gaseous AcOnBu, name: butyl acetate | binary-encounter-Bethe (BEB) theory on Hartree-Fock orbitals with an ωB97M-V threshold | peak electron-impact total ionization cross section (TICS): 17.0 Å²